Calculated properties

| formula | symmetry | functional | result |
|---|---|---|---|
| ordered Al₀.₅InGa₀.₅O₃ | R3 | GGA-PBEsol | GH 82.32 GPa; Young's modulus (Voigt–Reuss–Hill average) 216.4 GPa; elastic stiffness coefficient c11 339.4 GPa; elastic stiffness coefficient c12 167.7 GPa; elastic stiffness coefficient c13 120.8 GPa; elastic stiffness coefficient c33 275.4 GPa |
| ordered Cd₀.₂₅Mg₀.₂₅Zn₀.₅Se₀.₅Te₀.₅ | Cmm2 | PET-OMAD-S+D3(BJ) (machine-learned potential) | GH 17.49 GPa; Young's modulus (Voigt–Reuss–Hill average) 47.21 GPa; maximum zone-centre phonon frequency ω_max of the modelled cell 296.8 cm⁻¹; alloy formation enthalpy from the Cmm2 parent compounds CdZn₃Se₂Te₂ and CdMg₃Se₂Te₂ 5.447 meV per atom; polycrystalline Poisson's ratio ν (Hill average) 0.350; longitudinal sound speed in the polycrystalline material 3.779 km s⁻¹ |
| InAlSbBi | R3m | SevenNet-0 (machine-learned potential) | GH 11.56 GPa; Young's modulus (Voigt–Reuss–Hill average) 31.30 GPa; elastic stiffness coefficient c11 54.64 GPa; elastic stiffness coefficient c12 28.91 GPa; elastic stiffness coefficient c13 25.94 GPa; elastic stiffness coefficient c33 51.36 GPa |
| ScZnAlO₄ | R3m | DFT-LDA | GH 73.96 GPa; Young's modulus (Voigt–Reuss–Hill average) 197.6 GPa; elastic stiffness coefficient c11 305.1 GPa; elastic stiffness coefficient c12 152.1 GPa; elastic stiffness coefficient c13 141.8 GPa |
| RuNiCu₃ | I4mm | MACE-MPA-0 (machine-learned potential) | GH 61.55 GPa; Young's modulus (Voigt–Reuss–Hill average) 164.1 GPa; elastic stiffness coefficient c11 251.2 GPa; elastic stiffness coefficient c12 113.4 GPa; elastic stiffness coefficient c13 140.3 GPa; elastic stiffness coefficient c33 193.4 GPa |
| W6C5 | C2/m | PET-OMat-S (machine-learned potential) | GH 172.9 GPa; Young's modulus (Voigt–Reuss–Hill average) 445.2 GPa; polycrystalline Poisson's ratio ν (Hill average) 0.287; longitudinal sound speed in the polycrystalline material 6.036 km s⁻¹; speed of sound (shear waves, polycrystal) 3.298 km s⁻¹; elastic-constant Debye temperature TD 491.7 K |
| Sn₃Si₂GeO₁₂ | P2 | MACE-MPA-0 (machine-learned potential) | GH 19.49 GPa; Young's modulus (Voigt–Reuss–Hill average) 48.58 GPa; maximum zone-centre phonon frequency ω_max of the modelled cell 940.4 cm⁻¹; polycrystalline Poisson's ratio ν (Hill average) 0.246; longitudinal sound speed in the polycrystalline material 3.725 km s⁻¹; speed of sound (shear waves, polycrystal) 2.162 km s⁻¹ |
| Na₆AuCuO₄ | Cmmm | GGA-PBE | GH 15.49 GPa; Young's modulus (Voigt–Reuss–Hill average) 41.05 GPa |
| HgGa₂Te₄ | I4̄2m | PET-OMAD-S (machine-learned potential) | GH 13.07 GPa; Young's modulus (Voigt–Reuss–Hill average) 34.75 GPa; elastic stiffness coefficient c11 51.66 GPa; elastic stiffness coefficient c12 36.16 GPa; elastic stiffness coefficient c13 23.33 GPa; elastic stiffness coefficient c33 42.34 GPa |
| Mg₃Cd₃S₃Te₂Se | P31m | PET-MAD-S 1.6 (machine-learned potential) | GH 16.16 GPa; Young's modulus (Voigt–Reuss–Hill average) 43.57 GPa; maximum zone-centre phonon frequency ω_max of the modelled cell 340.1 cm⁻¹; alloy formation enthalpy from the P3m1 parent compounds MgCdSTe and MgCdSSe -0.871 meV per atom |
| ordered Cd₀.₇₅Zn₀.₂₅Se₀.₇₅S₀.₂₅ | Pm | Stillinger-Weber (force field) | GH 33.27 GPa; Young's modulus (Voigt–Reuss–Hill average) 84.15 GPa; alloy formation enthalpy from the Pmm2 parent compounds Cd₃ZnSe₄ and Cd₃ZnS₄ 3.131 meV per atom |
| ordered Sn₀.₂₅Ge₀.₅Si₀.₂₅O₂ | P1̄ | SevenNet-l3i5+D3(BJ) (machine-learned potential) | GH 129.0 GPa; Young's modulus (Voigt–Reuss–Hill average) 323.8 GPa; maximum zone-centre phonon frequency ω_max of the modelled cell 820.5 cm⁻¹; alloy formation enthalpy from the C2/m parent compounds Ge₃SiO₈ and Sn₃SiO₈ 29.27 meV per atom |